With DFT (r2SCAN), we obtain for CdNiIO6 (space group P-31c) a mean atomic volume of 12 Å^3/atom.